| Crystal | Space group | System | Functional | Remark | Transition level above valence band (+2/0) [eV] | Pressure coefficient of the transition level's height above the valence band (+2/0) [meV/GPa] | Pressure coefficient of the transition level's depth below the conduction band (+2/0) [meV/GPa] |
|---|---|---|---|---|---|---|---|
| α-Al2O3 | R-3c | Hf on Al's site next to interstitial H, in its lowest form at each charge | DFT (r2SCAN) | the pair may not be bound; not checked against measurements | 3.37 | -12 | 62 |